DFT results

With PBEsol, we obtain for the (11-20) surface of CaY2Te3 (space group P-3m1) (10.9 Å film) a work function φ of 2.96 eV.
Calculations on CoRhAs2 (space group P21/m, #11) with WC yield a near-Fermi-level density of states (DOS, window half-width ≈ 0.2 eV) of 0.639 states/eV per atom.
Calculations on a neutral sulfur monovacancy (V_{S}) (next to 4 Zn) in Cd2Zn4S3Te3 (space group P3m1, #156) (48-atom cell, from the pure elements) with r2SCAN+D3(BJ)-ATM+SOC (remark: doubtful: it includes the strain energy of another functional's geometry) yield a defect formation energy of 3.66 eV.
With PET-OMat-S (machine-learned potential), we obtain for Y6Bi3TeSe2 (space group C2/m, #12) (remark: without LO-TO splitting) an ω_max(Γ) of 171 cm-1.
Calculations on an atomically thin sheet of TiSn3S2Se6 (space group Cm, #8) (1 layer) with HSE06+D3 yield a calculated bandgap of 0.82 eV.
With HSEsol, we obtain for ordered Hf1.5Ti0.5Pd(110) (space group P4mm, #99) (9.1 Å film) a near-Fermi-level density of states (DOS, window half-width ≈ 0.2 eV) of 0.468 states/eV per atom.
Calculations on Ti6Nb3FeCo2 (space group Cmmm, #65) with PBEsol yield a calculated density of 6.927 g/cc, an average nearest-neighbor distance of 2.617 angstrom, an a of 4.224 angstrom, a b of 12.63 angstrom, a c-axis lattice parameter of 6.648 angstrom and a mean nearest-neighbour (NN) distance of cobalt for a coordination number of 8 of 2.560 angstrom.
With r2SCAN+SOC, we obtain for a niobium atom occupying a titanium lattice site (Nb_{Ti}) in TiCoNi2Al4 (space group P4/mmm, #123) (1 in 4) an energy of substitution of 0.40 eV.